Calculated properties

[DFT-LDA] Y₃Ag₃Pb₂Si in No. 189 (remark: doubtful: it includes the strain energy of another functional's geometry): enthalpy of mixing ΔH_mix from the P6̄2m end members YAgPb and YAgSi = 33.6 meV atom⁻¹